Simulation summary

According to WC, La3RuTe2 (space group I4/mmm, No. 139) has a density of states within about 0.4 eV of the Fermi level of 0.496 states/eV per atom.
At the PBEsol+DMFT level, Ta2MoCrN4 (space group P-6m2) shows a largest lasting moment of a d shell in the paramagnet of 0.756 μB, a largest instantaneous moment of a d shell of 2.058 μB and a mass enhancement of the quasiparticles of 1.454.
According to rVV10, Bi3InSSeTe4 (space group Cm, No. 8) has a calculated band gap of 0.3 eV.
At the r2SCAN level, a Te atom occupying a S lattice site in In2S3 (space group R-3c, No. 167) (1/24 substitution) shows a calculated widest gap near the Fermi level of 0.750 eV and a calculated gap between filled and empty levels of 0.750 eV. In the lab, undoped In2S3 (I41/amd) shows a band gap of 2.1 eV.
According to PBEsol, a K atom occupying a Sr lattice site in AgCu2Sb2Sr (space group P-3m1, No. 164) (1/4 substitution) has a density of states within about 0.4 eV of the Fermi level of 0.390 states/eV per atom.
According to AM05, a neutral Zr-on-Hf antisite in Ca2HfSb4Zr (space group P2/m, No. 10) (32-atom supercell, elemental reference states) (remark: doubtful: it includes the strain energy of another functional's geometry) has a defect formation energy of -0.3 eV.
According to HSE06, AgNO3 (001) (space group P21212, No. 18) (film 5.1 angstroms in thickness) has a mean distance to the nearest neighbour of 1.476 Å, a distance between the film's outermost nuclei of 4.042 Å and a shortest distance between two atoms of 1.233 Å.
At the MS1 level, a Sc atom occupying a Ca lattice site in a sheet of CaO6S2 (1/4 substitution) shows a net spin moment of the cell of 1 μB and a largest spin moment on one atom of 0.808 μB.
According to vdW-DF3-opt2, a (11-20) film of CIrV2 (ca. 7 Å thick, in the ordered crystal's own setting) has a density of states within about 0.2 eV of the Fermi level of 0.910 states/eV per atom.
At the HSE06 level, Ba2FO3Y (100) (space group P4/nmm, No. 129) (film 10.8 angstroms in thickness) shows a surface energy of 0.6 J/m2.
According to HSE06, a neutral As-on-P antisite (site 2 of 2) in As3Ga4P (space group Pm, No. 6) (32-atom supercell, elemental reference states) (remark: doubtful: it includes the strain energy of another functional's geometry) has a defect formation energy of 0.1 eV.
According to HSE06, beta-Cl3CrRb (100) (film 6.0 angstroms in thickness) (remark: not the ground state) has a net moment of 0.8 μB/atom.
At the BLYP level, CuSeTe (001) (space group P213, No. 198) (film 6.3 angstroms in thickness) shows a density of states within about 0.2 eV of the Fermi level of 0.847 states/eV per atom.
At the BEEF-vdW level, AcHO (space group R-3m, No. 166) (remark: doubtful: it includes the strain energy of another functional's geometry) shows an energy of formation of -2.2 eV/atom.
At the HSE06 level, AuCu4 (110) (space group I4/mmm, No. 139) (film 3.8 angstroms in thickness) shows a calculated band gap of 0.0 eV.
At the PBEsol level, Bi3Li12O16Ta (space group R3m, No. 160) shows a mean electron mass of 0.61 m_e.